Computed values

compound; space group; system; theory; remark; result
Rb3K3Ag2O2; P-4m2; -; PBEsol; doubtful: the gap is so narrow that the bands may be inverted; hole conductivity effective mass (directional harmonic mean) 1.088 m_e
cubic Y2O3; Ia-3; -; PBEsol; doubtful; hole conductivity effective mass (directional harmonic mean) 4.537 m_e
Ba2PbTiO6; Pmm2; -; r²SCAN; doubtful; hole conductivity effective mass (directional harmonic mean) 2.251 m_e
ordered Zr0.5Ti0.5O2; P21/m; at a pressure of 3 GPa; r²SCAN; doubtful: the cell's symmetry or starting geometry may have kept it from a lower structure; hole conductivity effective mass (directional harmonic mean) 2.606 m_e
LaFeGa2O6; I-42m; -; PBE; -; "hole conductivity effective mass (directional harmonic mean) 1.002 m_e; maximum local spin moment 4.113 Bohr magnetons"
GaAl4P5; Imm2; -; LDA; -; "hole conductivity effective mass (directional harmonic mean) 0.313 m_e; G_VRH 50.58 GPa; aggregate Young's modulus Y (VRH) 127.6 GPa"
SnGeSiO6; P2; -; PBE; doubtful; hole conductivity effective mass (directional harmonic mean) 2.883 m_e
Sn4S2TeSe; Pm; biaxially strained by -2.4% in the (001) plane; optB88-vdW; -; hole conductivity effective mass (directional harmonic mean) 0.446 m_e
InGa4YN6; P3m1; biaxially strained by -1% in the (0001) plane; GLLB-SC; -; hole conductivity effective mass (directional harmonic mean) 0.748 m_e
La5YO9; R3; -; rSCAN; doubtful; hole conductivity effective mass (directional harmonic mean) 1.998 m_e
PbMnCl2I2; -; 2D form, in-plane strain: +1.2%, biaxial; revPBE; -; "hole conductivity effective mass (directional harmonic mean) 2.052 m_e; maximum local spin moment 4.336 Bohr magnetons"
ordered In0.5Ga0.5N; P63mc; at a pressure of 2 GPa; rSCAN; -; hole conductivity effective mass (directional harmonic mean) 0.746 m_e
LuKTe2; I4/mcm; in the LuTlTe2 lattice; vdW-DF-C09; -; hole conductivity effective mass (directional harmonic mean) 0.849 m_e
Ca2ZrGeO6; Amm2; -; optB86b-vdW; -; hole conductivity effective mass (directional harmonic mean) 1.678 m_e
ordered Sn0.5Si0.5O2; P-3m1; -; PBE; -; hole conductivity effective mass (directional harmonic mean) 2.123 m_e
Pb3Ti2SnO9; P4/mmm; at a pressure of 6 GPa; PBEsol; doubtful; hole conductivity effective mass (directional harmonic mean) 0.447 m_e
SnWO5; I4mm; -; PBEsol; doubtful; hole conductivity effective mass (directional harmonic mean) 1.545 m_e
ordered Ga0.25Al0.75N; P3m1; -; LDA; -; hole conductivity effective mass (directional harmonic mean) 0.712 m_e
Zn4Ta2O9; P-3c1; -; LDA; -; hole conductivity effective mass (directional harmonic mean) 1.461 m_e
Cu2AlGaO4; P312; -; PBEsol; doubtful; hole conductivity effective mass (directional harmonic mean) 3.889 m_e
beta-BiI; C2/m; -; PBE+D3(BJ); -; hole conductivity effective mass (directional harmonic mean) 0.495 m_e
Pb2SnTi3O9; P4/mmm; -; LDA; -; hole conductivity effective mass (directional harmonic mean) 0.384 m_e
Cd5SSe2Te2; R3m; -; r2SCAN+D3(BJ); -; hole conductivity effective mass (directional harmonic mean) 0.253 m_e
HgZn3S2Se2; Cm; -; r²SCAN; -; hole conductivity effective mass (directional harmonic mean) 0.340 m_e